Simulation summary

barium calcium cadmium oxide (BaCaCd₂O₄) (P4/mmm) was studied in PBEsol (remark: doubtful: it includes the strain energy of another functional's geometry), where its heat of formation equals -1.86 eV atom⁻¹.
Within PBEsol, Si2C3 (R3m) (at 6 GPa) is found to have a ΔV/V_0 of -2.953 %.
MgLi2 (Fd-3m) (+2% biaxial strain in the (001) plane) was studied in r²SCAN (remark: without LO-TO splitting), where its ω_max(Γ) equals 491 1/cm.
Within GW (G0W0@LDA), MgZrO3 (P4mm) is found to have a calculated E_g^dir of 4.424 eV.